PET-OMat-S (machine-learned potential) gives substitutional Ga on the In site in CuAu-ordered AlAs2In (1 in 8) a ΔE_sub of -0.20 eV.